When rock salt AlN with Li on 2.08% of the cation sites and Ti on 4.17% of the cation sites (stress-free, one quasi-random Al45Ti2LiN48 cell) is calculated with r²SCAN (remark: not checked against measurements), the lattice constant a is 4.053 angstrom.